Simulation summary

Task: estimate the r2SCAN+rVV10 result for La₄BiTe₂S (P2/m).
Answer: shear modulus 32.6 GPa, Young's modulus 83.3 GPa, Poisson ratio 0.28, density 6.76 g/cm³, hydrostatic bulk modulus 62.5 GPa and universal anisotropy index 2.4

Task: estimate the r2SCAN result for LiMgPO₄ (Pnma).
Answer: shear modulus 65.9 GPa, Young's modulus 161 GPa, Poisson ratio 0.22, density 3.01 g/cm³, hydrostatic bulk modulus 97.3 GPa and universal anisotropy index 0.12